- AgPb on amorphous Al2O3: r²SCAN with HSE06 band edges (remark: a learned potential made the glass; doubtful) p-type SBH 4.33 eV
- largely disordered OsZr on amorphous ZrO2: r²SCAN with HSE06 band edges (remark: a learned potential made the glass; doubtful) p-type SBH 4.079 eV
- amorphous Mg0.8B0.2O1.1–GaN interface: r²SCAN with hybrid band edges (remark: a learned potential made the glass) valence band lineup (GaN measured from Mg0.8B0.2O1.1) 1.698 eV
- Pm-3m AuZn(110)/R3c BiAlO3(11-20) interface: r²SCAN+rVV10 with HSE06 band edges (remark: this method failed a lab check: a barrier's change between two metals on one substrate) p-type SBH 2.74 eV
- interface between RuZr and amorphous Al2O3: r²SCAN with HSE06 band edges (remark: a learned potential made the glass; doubtful) p-type SBH 4.701 eV
- interface between crystalline W3Zr and amorphous ZrO2: r²SCAN with HSE06 band edges (remark: a learned potential made the glass; doubtful) p-type SBH 4.154 eV
- amorphous Ca0.9Al0.1O1.05–GaN interface: r²SCAN with hybrid band edges (remark: a learned potential made the glass) valence band lineup (GaN measured from Ca0.9Al0.1O1.05) 0.879 eV
- crystalline Hf3TaN4 on amorphous Al2O3 with 2 O/nm² between them: r²SCAN with HSE06 band edges (remark: a learned potential made the glass; doubtful) p-type SBH 4.452 eV